Calculated properties

clean ruthenium (0001) surface, reaction [C4H7O]* + Ru(chd)(CO)3 → [C4H7O]Ru(chd)(CO)2* + CO (Ru(chd)(CO)3 = tricarbonyl(1,3-cyclohexadiene)ruthenium) at a full inhibitor layer of butanal (bound by butanal → C4H7O* + ½ H2; 3.8 per nm²), less one molecule per cell,, 1.57 nm² cell, gas at 10 Pa by transition-state theory on r2SCAN+rVV10 (remark: not checked against measurements; from a constrained structure, not a true saddle; the top may be a constrained point on the way into the layer; with estimated vibrations) -> log10 of the frequency factor for reaction of the adsorbed molecule in s⁻¹ at 250 °C 14.9, log10 of the first-order rate constant for reaction of the adsorbed species, in s⁻¹, at 250 °C 6.9